Computed values

* P4₂/mnm RuO₂(110)/Fm-3m AgCl(100) junction: r2SCAN+rVV10 shortest distance across the interface 2.24 Å, interface dipole potential step ΔV 0.314 eV
* P-3m1 Ta₂C(0001)/Fm-3m K₂SiF₆(111) junction: r2SCAN+rVV10 shortest distance across the interface 3.36 Å, interface dipole potential step ΔV 1.01 eV
* Pm-3m HoRh(110)/P6₃/mmc Ru(0001) junction, coincidence cell 2: r2SCAN+rVV10 W_sep 3.89 J/m2, shortest distance across the interface 2.74 Å, work function difference (film minus the substrate) -1.40 eV
* F-43m ZrCoBi(110) covered by P-4m2 Ga₂AsP(112) [zincblende (110)]: r2SCAN+rVV10 with HSE06 band edges valence-band edge of the film above that of the substrate 0.0660 eV, conduction-band edge of the film above that of the substrate 0.530 eV